Simulation summary

intermetallic NiBi2 (Pa-3) | PBEsol | incompressibility 85 GPa
LaFeAl2O6 (lanthanum iron aluminum oxide) (R3) | PET-OMat-S (machine-learned potential) (remark: not the ground state) | incompressibility 174 GPa
intermetallic TiNbRh6In4 (I4/mmm) | PBEsol | incompressibility 166 GPa
CdBeSSe (P3m1) | PBEsol | incompressibility 63 GPa
TaNiCu (P-6m2) | PBEsol | incompressibility 215 GPa
Cs2PdS2 (Cmc21) | PET-OMAD-S (machine-learned potential) | incompressibility 32 GPa
Ta3W2Mo (Cmmm) | EAM (force field) | incompressibility 233 GPa
NbMoN (P4/nmm) | PBEsol | incompressibility 312 GPa
intermetallic CaAuAgIn (F-43m) | SG4 | incompressibility 72 GPa
Sn2Si2CGe3 (Cmm2) | PBEsol | incompressibility 79 GPa
intermetallic Fe3Ni4Ga (I4/mmm) | PBEsol | incompressibility 202 GPa
intermetallic La2Rh (R-3m) | PBEsol (remark: doubtful: it relaxed to a cell whose proportions differ from the given one's by over 8%) | incompressibility 28 GPa